DFT results

Be2CdZnTe2Se2 [Cm] by HSE06 (remark: doubtful: it includes the strain energy of another functional's geometry) -> energy of mixing from Be2CdZnTe4 and Be2CdZnSe4 in the Cm structure 26.13 meV/atom